First-principles data

compound, system, functional, entropy relative to the separated reactants at 298 K and 1 bar [J/(mol K)], r(Mo–Al) for the extra bond linking the two reactants [Å], Mayer bond order of the additional Mo–Al bond between the two reactants, r(H–Al) for the extra bond linking the two reactants [Å], Mayer bond order of the additional H–Al bond between the two reactants, sum of Hirshfeld charges on the atoms of the first reactant [e]
precursor complex in the gas-phase ligand metathesis of MoHCl3 with AlH3 giving MoH2Cl2 and AlH2Cl, triplet electronic state, ωB97X-D3(BJ), -144.0, 2.71, 0.50, 1.81, 0.32, 0.00